DFT (PBE) gives In<sub>2</sub>SeS in Pmn2<sub>1</sub> a bulk modulus of 18 GPa.